[DFT-r2SCAN] S12 W1 Y6 [R-3, rhombohedral], -2.4% (0001) biaxial strain: cell volume per atom = 23 A^3/atom
[DFT-PBEsol] Ca1 La1 Ni8 Sr2 [R3m, rhombohedral], at p = 8 GPa: density of electronic states g(E) within roughly 0.4 eV on either side of the Fermi level = 0.679 states/eV per atom